DFT results

HSE06 predicts that O_i in a-In-Zn-O (In:Zn = 2:1) (Fermi energy at E_C, chemical potential set by ½O2) (remark: a learned potential made the glass; not checked against measurements, and a related check on crystals missed) has a std. dev. of formation energy over sites, q = -2 of 0.28 eV.

r²SCAN with half a core hole predicts that an O atom (of a hydroxyl; neighbours Ga at 1.88 Å (which has 4 O), Zn at 1.98 Å (4 O); H at 1.037 Å; 1.04 Å from the defect) at interstitial H (charge +1; as a hydroxyl; nearest metals Ga at 2.3 Å, Zn at 2.4 Å, Ga at 2.4 Å, Ga at 2.6 Å and Zn at 2.7 Å) in amorphous oxide of Ga and Zn in the atomic ratio 1:2 (remark: such values missed their lab check; a learned potential made the glass) has an O K-edge NEXAFS onset shift referenced to the same atom without the defect of 1.72 eV and an O K-edge XAS spectral centroid relative to that of the same atom in the absence of the defect of 1.29 eV.

B3LYP-D4/C-PCM predicts that the first transition state in the aqueous cleavage of the Si-Si bond of Si(SiH3)(OH)2-SiH3 (a cluster model of silicon) by HF (4 further explicit waters, etchant at 1 mol/L, associative path; at this point: Si-F forms) has a d(Si–Si) for the bond to the leaving group of 2.340 Å, a magnitude of the imaginary frequency ν‡ of 59 cm^-1, a bond-forming Si–F distance of 2.408 Å and a ∠(forming bond, bond to LG) of 75 deg.

HSE06 on r²SCAN+rVV10 geometries gives the alpha-PbO2-type polymorph of TiO2 with 1 zinc and 2 antimony co-substituted for titanium in every 16 formula units (lowest-energy configuration found, zero stress, space group C2) (remark: not checked against measurements; the α-PbO2-type cell's phonons weren't tested) a calculated band-gap energy of 3.92 eV.